First-principles data

## ordered Hf$_{0.5}$Zr$_{0.5}$O$_2$ (#7), platinum-on-hafnium substitution (Pt$_{Hf}$), M$_{tot}$ = 1 μ_B at q = -1, M$_{tot}$ = 0 μ_B at q = -2, metastable state at q = -1
r2SCAN results
remark: the host also self-traps holes; such barriers missed their lab check, and real ones can be far lower
nonradiative hole capture barrier in the Marcus approximation, charge state -2 before capture: 0.03 eV

## Al (#225), constant hydrostatic P = −2 GPa, tension ∥ [100], other σ$_{ij}$ relaxed, σ and ε referenced to the state under P alone
r2SCAN results
H(ε = 1%) − H(ε = 0) in tension: 0.5 meV atom⁻¹
H(ε = 2.5%) − H(ε = 0) in tension: 2.8 meV atom⁻¹
H(ε = 5%) − H(ε = 0) in tension: 10.7 meV atom⁻¹
H(ε = 7.5%) − H(ε = 0) in tension: 23.1 meV atom⁻¹
H(ε = 10%) − H(ε = 0) in tension: 39.5 meV atom⁻¹
H(ε = 12.5%) − H(ε = 0) in tension: 59.4 meV atom⁻¹

## cubic Y$_2$O$_3$, calcium-on-yttrium substitution (Ca$_{Y}$), substitutional site 8a, coordination number 6 with O ligands, mean bond length at the site 2.28 Å
HSE06 results
remark: a lower state may be missing; a further charge may be stable; not checked against measurements
lower limit of the stable charge states: -1 e

## clean Ru(0001) surface versus an a-Al$_2$O$_3$ surface with 7.2 OH groups per nm², initial uptake of (ethylcyclopentadienyl)(pyrrolyl)ruthenium with no inhibitor, 10 Pa precursor partial pressure
transition-state theory on r2SCAN+rVV10 (no better than guessing on published processes) results
remark: this method missed its lab check on sticking probabilities; first steps on ideal surfaces, not a film's selectivity; one patch of a glass that a learned potential made; the slab has a lower form; this approach missed its lab check on selectivity; uptake on Al2O3 is rough; uptake on Ru(0001) may be too high
log10 of the uptake selectivity for Ru(0001) over Al$_2$O$_3$ (ratio of rates) at 150 °C: 0.0

## bulk t-BaTiO$_3$ (P4mm), mechanically free
r2SCAN+rVV10 results
remark: not checked against measurements
spontaneous polarization normal to (001): 34.4 μC/cm²

## low-density amorphous InGaZnO$_4$ (5.24 g/cm³), Ga atom (neighbours O at 1.83, 1.84 and 1.95 Å; H at 1.59 Å; nearest metal Ga at 3.04 Å; 1.59 Å from the defect) at an O vacancy holding two H (charge +2; as one H on metal and a hydroxyl; the missing O was bonded to 2 Ga and 1 Zn; nearest metals Ga at 1.8 Å, Zn at 2.0 Å, Ga at 2.7 Å, Zn at 3.1 Å and Zn at 3.6 Å)
r2SCAN results
remark: not checked against measurements; a learned potential made the glass; without the cell's charged background, about 0.2 eV higher per unit of positive charge; with the core hole its sign may differ
Ga 1s binding energy shift without final-state effects, relative to the Ga average in the defect-free film: 0.44 eV
initial-state Ga 1s core-level shift (CLS) from the same atom's binding energy in the pristine structure: 0.38 eV

## freestanding (001)-oriented ZrO$_2$ thin film 6 cation layers thick, cut from the ferroelectric orthorhombic Pca2_1 phase, polar axis c, with 2 × (OH⁻ added on the positive face and H⁺ added on the negative face) per 27 Å² cell, faces named by its polarization as cut
r2SCAN+rVV10 results
remark: not checked against measurements; the film left that phase as it relaxed, and what it became depends on the search
percentage change from bulk in the separation of cation layers 1 and 2 (labelled from the positively polarised face): 3.8 %
percentage change from bulk in the separation of cation layers 2 and 3 (labelled from the positively polarised face): 3.2 %
percentage change from bulk in the separation of cation layers 3 and 4 (labelled from the positively polarised face): 3.3 %
percentage change from bulk in the separation of cation layers 4 and 5 (labelled from the positively polarised face): 3.2 %
percentage change from bulk in the separation of cation layers 5 and 6 (labelled from the positively polarised face): 3.8 %

## CH$_3$* → CH$_2$* + H* on Co/Si-terminated CoSi(100)
harmonic transition-state theory on RPBE//rev-vdW-DF2 results
decadic logarithm of the forward rate coefficient in s⁻¹ at 200 °C: 7.9
decadic logarithm of the forward rate coefficient in s⁻¹ at 300 °C: 8.8
decadic logarithm of the forward rate coefficient in s⁻¹ at 400 °C: 9.4
log10 of the site-normalized backward rate constant in s⁻¹ at unit coverages, 300 °C: 12.6